Relaxed structures from a DFT study of interstitial Ga near the interface of amorphous HfO2 on amorphous InGaZn4O7

They can include metastable forms and reference structures, such as a clean host or a free molecule. Learned potentials proposed many of the starting structures, and made any amorphous part.

A periodic cell (Ga12Hf40In11O157Zn44, charge +2, net moment 1 μB), relaxed in HSE06:
264
Lattice="11 0 0 0 11 0 0 0 26.5684" pbc="T T T"
Ga 10.103 0.722 0.009
O 4.431 8.601 0.093
O 0.006 7.173 0.466
O 2.978 6.445 0.621
O 9.747 10.055 0.783
In 1.426 2.553 0.858
O 6.778 8.964 0.959
Zn 7.277 7.089 1.057
O 6.152 5.519 1.259
Zn 5.839 1.818 1.438
O 1.218 4.534 1.444
O 1.948 9.885 1.41
Zn 2.984 8.302 1.463
O 5.16 10.972 1.502
O 10.54 1.732 1.593
In 7.87 10.519 1.728
Zn 4.419 5.931 1.988
Zn 10.091 6.944 2.053
Zn 0.225 9.78 2.057
Zn 3.318 0.085 2.165
O 7.685 1.481 2.358
O 2.462 1.831 2.511
O 5.234 3.295 2.498
Zn 5.518 9.123 2.565
Ga 9.203 2.43 2.723
O 8.8 4.186 2.726
Zn 6.81 4.374 2.72
O 8.387 7.107 2.721
O 4.269 7.743 2.879
Zn 1.501 5.151 3.219
O 3.441 5.415 3.629
O 6.997 9.951 3.649
O 0.101 6.45 3.668
Zn 0.967 1.902 3.809
In 3.703 3.215 3.801
O 10.457 9.328 3.759
O 3.963 10.567 3.99
In 8.845 5.707 4.267
Zn 5.731 0.276 4.416
O 10.039 1.898 4.359
O 1.715 3.573 4.468
O 2.185 8.358 4.529
O 6.922 4.904 4.64
Ga 3.6 7.032 4.633
Ga 0.39 7.97 4.694
Zn 8.045 8.887 4.838
Zn 10.183 10.983 4.796
O 5.002 2.083 5.039
O 1.279 0.324 5.128
Ga 2.724 10.026 5.177
Zn 6.367 3.352 5.573
O 8.2 7.225 5.71
O 5.025 7.419 5.717
Zn 0.996 4.755 5.932
O 9.98 4.985 5.888
Zn 9.583 3.064 6.114
O 8.877 10.342 6.066
Zn 6.418 6.135 6.193
O 2.367 6.131 6.257
O 6.005 10.848 6.384
O 0.026 7.948 6.48
O 7.81 2.38 6.646
Ga 1.196 1.389 6.681
Zn 4.678 1.324 6.795
Zn 5.308 8.998 6.802
Ga 7.688 0.503 6.932
O 0.461 3.038 6.909
O 5.293 4.497 6.929
O 3.27 9.502 6.887
O 2.852 1.134 7.415
In 9.424 6.61 7.366
Zn 10.308 9.569 7.418
Zn 3.641 5.303 7.521
Zn 1.979 7.689 7.54
O 10.996 0.403 7.67
O 7.57 5.561 7.986
O 6.33 8.365 8.378
O 5.231 2.031 8.521
In 6.505 3.713 8.499
Ga 2.647 10.475 8.48
O 7.704 0.277 8.734
Zn 0.611 3.911 8.734
O 10.66 5.599 8.733
O 9.396 8.405 8.738
O 1.333 9.168 8.73
O 2.58 4.167 8.912
O 3.438 6.937 8.874
Zn 3.297 2.373 9.223
Ga 0.205 0.95 9.432
Zn 4.625 8.366 9.495
Zn 5.735 0.531 9.613
In 6.727 6.489 9.649
O 4.159 10.259 9.605
O 2.006 0.788 9.816
O 10.659 2.618 9.824
In 7.717 9.367 9.788
O 5.324 4.929 10.055
In 10.933 8.966 10.323
Zn 8.249 1.392 10.412
O 7.342 3.153 10.431
O 10.093 10.887 10.371
In 3.27 5.538 10.463
Ga 10.277 5.948 10.471
O 8.427 6.143 10.883
O 6.046 8.021 10.881
O 4.045 2.107 11.047
O 0.544 7.144 11.047
O 6.912 0 11.077
Zn 5.548 3.36 11.385
In 3.31 0.016 11.535
O 8.935 8.88 11.483
Zn 8.423 4.294 11.64
O 10.419 4.584 11.721
Zn 10.762 2.652 11.78
O 1.581 9.826 11.911
O 2.286 4.627 12.093
O 3.702 6.922 12.094
Zn 2.057 7.981 12.159
Zn 9.391 10.649 12.223
O 9.073 1.627 12.279
Zn 2.737 2.704 12.416
Zn 8.284 7.409 12.542
Ga 5.148 7.981 12.582
O 4.689 9.772 12.586
Zn 6.357 10.806 12.919
O 1.012 1.868 12.999
Zn 0.568 5.468 13.07
O 5.139 4.032 13.179
O 6.525 7.048 13.424
O 3.705 0.98 13.461
O 8.186 4.129 13.573
Zn 3.494 5.159 13.608
Zn 1.026 10.911 13.689
O 6.532 1.636 13.765
Ga 8.257 2.296 13.837
O 1.373 7.158 13.766
O 9.536 6.693 13.881
O 10.194 10.015 13.862
Zn 6.489 5.104 13.977
Zn 10.729 8.16 14.293
O 7.151 9.612 14.266
O 2.963 3.246 14.424
Zn 4.062 10.3 14.599
Hf 4.807 2.262 14.667
O 10.943 4.306 14.651
O 4.498 8.239 14.717
O 2.165 9.782 14.894
Hf 1.147 2.736 14.997
O 9.282 1.551 15.165
Hf 9.283 5.287 15.334
Hf 8.722 10.366 15.342
O 3.102 5.806 15.431
Hf 2.556 7.758 15.393
Hf 6.5 7.863 15.494
O 0.947 0.917 15.639
O 7.272 5.92 15.614
O 4.765 0.717 16.014
O 5.133 3.803 16.028
O 0.622 8.002 16.134
O 8.457 8.376 16.083
O 8.213 3.798 16.25
O 7.527 0.492 16.535
O 10.209 10.048 16.614
O 1.857 3.351 16.835
Hf 1.279 10.302 16.85
O 5.377 6.562 16.999
O 5.863 9.112 16.98
Hf 3.418 4.667 17.082
O 9.816 6.051 17.138
Hf 8.748 2.084 17.192
O 2.877 8.768 17.186
Hf 6.604 4.728 17.354
Hf 10.052 8.07 17.402
Hf 5.845 0.072 17.633
O 1.941 0.69 18.095
O 10.267 3.52 18.062
Hf 4.47 7.94 18.143
O 10.153 1.055 18.299
O 7.259 2.856 18.316
O 2.997 6.219 18.331
Hf 0.931 2.31 18.504
O 4.896 4.251 18.483
O 0.281 9.4 18.622
O 7.687 5.834 18.767
O 8.742 8.658 18.9
O 4.737 9.875 18.948
O 7.501 0.258 18.989
O 5.113 1.478 19.208
Hf 9.563 5.087 19.172
O 2.329 3.767 19.272
O 0.357 6.851 19.378
Hf 9.373 10.598 19.52
O 5.639 7.418 19.79
Hf 4.208 3.209 20.057
Hf 1.89 5.662 20.071
Hf 7.671 7.625 20.225
Hf 7.209 1.95 20.258
Hf 1.059 8.729 20.315
O 8.632 3.62 20.388
O 0.635 1.981 20.522
Hf 4.369 10.945 20.542
O 2.411 10.264 20.561
O 10.94 4.644 20.734
O 2.758 7.574 20.654
O 8.981 1.088 20.835
O 9.029 6.394 20.902
O 10.896 10.326 21.032
O 5.921 3.368 21.107
O 3.669 5.054 21.131
O 3.339 1.631 21.166
O 8.369 9.495 21.286
O 6.176 0.486 21.416
Hf 10 2.696 21.545
Hf 4.714 7.358 21.602
Hf 1.595 0.673 21.789
O 4.736 9.406 21.878
O 10.989 7.974 22.047
O 6.736 7.924 22.115
O 1.455 5.911 22.286
Hf 10.288 5.864 22.386
O 5.738 5.844 22.637
Hf 6.636 9.98 22.648
O 7.916 2.496 22.709
Hf 9.876 9.874 22.788
O 10.884 1.193 22.947
Hf 6.625 4.061 22.91
O 1.942 3.354 23.007
O 1.644 9.728 23.029
Hf 3.186 4.79 23.101
O 10.364 3.876 23.208
O 3.61 7.19 23.332
O 8.33 5.481 23.385
Hf 1.606 7.699 23.374
O 8.282 10.875 23.545
O 4.736 3.474 23.643
O 8.877 8.246 23.721
O 2.355 1.012 23.772
Hf 7.123 7.055 24.053
O 5.752 0.575 24.228
Hf 0.721 2.549 24.358
O 0.021 6.717 24.437
O 6.117 8.877 24.477
Hf 7.622 1.477 24.602
Hf 4.064 1.887 24.826
O 10.738 9.756 24.758
Zn 9.19 4.142 24.854
O 2.533 5.627 24.852
O 7.298 3.583 24.95
Hf 1.865 10.406 24.994
O 5.635 6.111 25.22
O 2.168 8.377 25.22
O 9.495 1.866 25.303
Hf 3.942 7.142 25.458
Hf 9.887 8.072 25.494
O 3.689 0.009 25.713
O 2.459 2.893 25.655
O 0.018 4.068 25.691
O 8.226 7.033 25.884
O 0.846 0.928 25.971
Hf 5.596 10.165 26.058
Zn 5.965 4.377 26.219
O 7.345 0.337 26.318
O 5.231 2.544 26.288
Hf 1.149 5.632 26.322

A periodic cell (Ga12Hf40In11O157Zn44, net moment 1 μB), relaxed in HSE06:
264
Lattice="11 0 0 0 11 0 0 0 26.5684" pbc="T T T"
O 4.548 8.662 0.045
O 9.902 9.854 0.365
O 2.977 6.497 0.624
O 10.918 7.186 0.568
In 1.174 2.579 0.855
O 6.888 9.183 0.992
Zn 7.263 7.236 1.097
O 1.97 9.97 1.195
O 6.175 5.625 1.253
O 5.103 0.109 1.426
O 10.261 1.767 1.42
Zn 2.987 8.373 1.354
Zn 5.738 1.977 1.495
O 1.228 4.568 1.452
Zn 0.203 9.945 1.843
Zn 4.349 5.789 1.943
Zn 3.242 0.191 2.074
In 8.052 10.581 2.066
Zn 10.12 7.453 2.293
O 4.991 3.553 2.427
Zn 5.402 9.297 2.423
O 7.38 1.651 2.526
O 2.275 1.845 2.488
O 8.734 4.224 2.643
Ga 9.039 2.437 2.694
Zn 6.741 4.419 2.706
O 4.307 7.769 2.72
O 8.301 7.232 2.85
Zn 1.423 5.16 3.245
O 10.713 9.087 3.524
O 3.355 5.5 3.675
O 6.726 9.866 3.744
In 3.562 3.238 3.807
O 0.018 6.382 3.756
Zn 0.859 1.831 3.881
O 3.885 10.568 3.869
In 8.891 5.613 4.232
Zn 9.591 10.817 4.211
O 9.938 1.927 4.289
Zn 5.616 0.297 4.436
Ga 3.778 7.166 4.428
Zn 7.629 8.394 4.443
O 1.614 3.561 4.477
O 6.908 4.865 4.618
O 2.283 8.299 4.622
Ga 0.493 7.893 4.742
O 4.884 2.107 5.013
O 1.322 0.314 5.119
Ga 2.723 10.049 5.157
Zn 6.29 3.337 5.546
O 5.144 7.468 5.594
O 8.171 7.119 5.698
O 9.908 4.895 5.924
Zn 0.896 4.642 5.995
O 8.903 10.5 5.982
Zn 9.519 2.96 6.058
Zn 6.418 6.081 6.214
O 5.956 10.907 6.394
O 2.15 5.971 6.527
O 10.979 7.945 6.481
Ga 1.141 1.27 6.688
O 7.719 2.403 6.677
Zn 4.606 1.331 6.807
Zn 5.324 9.023 6.781
Ga 7.66 0.504 6.894
O 0.351 2.894 6.934
O 5.282 4.492 6.941
O 3.361 9.622 6.852
Zn 10.118 9.588 7.223
In 9.413 6.562 7.349
O 2.807 1.174 7.476
Zn 3.595 5.2 7.551
Zn 1.838 7.482 7.701
O 0.138 0.19 7.771
O 7.58 5.517 8.005
O 6.317 8.329 8.351
O 5.225 2.016 8.531
In 6.555 3.644 8.47
Ga 2.663 10.429 8.472
O 7.717 0.24 8.704
Zn 0.592 3.852 8.726
O 10.671 5.577 8.744
O 9.381 8.406 8.678
O 3.497 6.841 8.916
O 1.511 9.004 8.852
O 2.55 4.091 8.987
Zn 3.291 2.313 9.253
Ga 0.252 0.883 9.475
Zn 4.612 8.33 9.461
Zn 5.762 0.498 9.579
O 4.198 10.231 9.604
In 6.708 6.428 9.653
O 10.657 2.545 9.832
In 7.693 9.324 9.765
O 2.04 0.711 9.873
O 5.346 4.855 10.089
In 10.899 8.901 10.213
Zn 8.291 1.337 10.403
O 7.377 3.093 10.433
O 10.12 10.833 10.405
In 3.306 5.468 10.496
Ga 10.276 5.899 10.486
O 8.425 6.092 10.895
O 6.042 7.979 10.864
O 4.064 2.063 11.08
O 0.504 7.13 11.078
O 6.931 10.97 11.067
Zn 5.582 3.298 11.39
O 8.918 8.831 11.458
In 3.354 10.966 11.542
Zn 8.429 4.243 11.645
O 10.431 4.538 11.734
Zn 10.77 2.605 11.785
O 1.635 9.81 11.983
O 2.293 4.593 12.13
O 3.709 6.878 12.141
Zn 2.047 7.95 12.156
Zn 9.409 10.576 12.228
O 9.095 1.572 12.303
Zn 2.76 2.667 12.426
Zn 8.297 7.368 12.536
Ga 5.168 7.942 12.561
O 4.731 9.732 12.61
Zn 6.393 10.778 12.915
O 1.034 1.84 13.002
Zn 0.596 5.433 13.075
O 5.168 3.995 13.196
O 6.536 7.034 13.438
O 3.749 0.938 13.494
O 8.207 4.099 13.588
Zn 3.523 5.138 13.618
Zn 1.063 10.859 13.68
O 6.562 1.602 13.786
Ga 8.286 2.263 13.849
O 1.392 7.13 13.79
O 9.542 6.671 13.894
O 10.208 9.979 13.881
Zn 6.51 5.085 13.983
Zn 10.75 8.128 14.307
O 7.172 9.602 14.293
O 2.986 3.208 14.437
Zn 4.094 10.267 14.617
Hf 4.834 2.236 14.679
O 10.959 4.282 14.662
O 4.517 8.224 14.776
O 2.197 9.751 14.925
Hf 1.159 2.7 14.985
O 9.308 1.544 15.196
Hf 9.299 5.265 15.341
O 3.134 5.776 15.443
Hf 2.58 7.727 15.422
Hf 8.747 10.351 15.362
Hf 6.515 7.854 15.52
O 0.967 0.881 15.623
O 7.287 5.905 15.622
O 4.795 0.712 16.051
O 5.156 3.784 16.051
O 8.479 8.364 16.106
O 0.645 7.985 16.156
O 8.226 3.788 16.271
O 7.556 0.481 16.562
O 10.233 10.031 16.632
O 1.865 3.317 16.82
Hf 1.306 10.286 16.852
O 5.421 6.573 17.035
O 5.89 9.113 17.011
Hf 3.431 4.62 17.088
O 9.838 6.04 17.138
Hf 8.758 2.082 17.227
O 2.895 8.76 17.218
Hf 6.624 4.73 17.377
Hf 10.081 8.059 17.428
Hf 5.875 0.073 17.662
O 1.976 0.684 18.077
O 10.299 3.52 18.07
Hf 4.487 7.939 18.178
O 10.188 1.054 18.302
O 3.001 6.201 18.287
O 7.282 2.877 18.353
Hf 0.963 2.299 18.497
O 4.918 4.261 18.5
O 0.305 9.409 18.638
O 7.725 5.845 18.786
O 8.76 8.667 18.91
O 7.541 0.302 19.018
O 4.781 9.877 18.982
O 5.131 1.488 19.23
O 2.367 3.776 19.226
Hf 9.613 5.1 19.178
O 0.37 6.868 19.352
Hf 9.406 10.609 19.532
O 5.665 7.412 19.813
Hf 1.924 5.68 20.039
Hf 4.224 3.225 20.08
Hf 7.694 7.613 20.23
Hf 7.256 1.988 20.321
Hf 1.117 8.753 20.315
O 8.706 3.634 20.378
O 0.716 1.99 20.515
O 2.84 7.59 20.535
O 2.454 10.293 20.538
Hf 4.411 10.97 20.564
O 0.014 4.667 20.724
O 9.042 1.112 20.85
O 9.076 6.404 20.918
O 10.951 10.347 21.032
O 5.941 3.429 21.1
O 3.635 5.038 21.134
O 3.386 1.649 21.218
O 8.38 9.504 21.265
O 6.21 0.523 21.461
Hf 10.1 2.725 21.521
Hf 4.713 7.409 21.625
Hf 1.657 0.669 21.844
O 4.791 9.438 21.892
O 0.016 8.041 22.045
O 6.766 7.93 22.119
O 1.467 6.021 22.297
Hf 10.331 5.894 22.417
O 7.865 2.55 22.641
O 5.695 5.883 22.617
Hf 6.703 9.973 22.647
Hf 9.889 9.886 22.755
O 10.915 1.207 22.906
Hf 6.583 4.134 22.927
O 1.899 3.406 23.038
O 1.915 9.775 23.031
Hf 3.13 4.839 23.12
O 10.356 3.928 23.179
O 3.58 7.26 23.349
O 8.321 5.536 23.402
Hf 1.554 7.813 23.469
O 8.326 10.93 23.512
O 4.704 3.519 23.658
O 2.335 1.08 23.83
O 8.861 8.324 23.757
Hf 7.171 7.12 24.094
O 5.829 0.673 24.368
Hf 0.684 2.525 24.399
Hf 7.673 1.577 24.509
O 0.009 6.732 24.492
O 6.2 8.978 24.478
O 10.949 9.571 24.499
Hf 4.046 1.964 24.905
O 7.291 3.641 24.928
Zn 9.21 4.195 24.853
O 2.533 5.646 24.895
O 9.576 2.016 25.102
Hf 1.913 10.457 25.08
O 5.647 6.163 25.196
O 2.197 8.405 25.315
Hf 3.948 7.177 25.458
Hf 9.886 8.184 25.594
O 3.754 0.053 25.7
O 2.395 2.838 25.738
O 0.023 4.108 25.716
O 0.678 0.883 25.927
O 8.202 7.123 25.922
Hf 5.727 10.261 26.1
Zn 6.011 4.471 26.225
O 7.723 0.503 26.332
O 5.206 2.683 26.335
Ga 9.774 0.711 26.449
Hf 1.103 5.706 26.363
